Calculated properties

Q: What does r2SCAN give for ReAl [P4/nmm]?
A: The net spin moment is 0.00 μB per atom.